Calculated properties

compound, symmetry, method, hole effective mass (harmonic mean over directions) [m0]
Ga2MgSe3Te, C2, HSE06, 0.415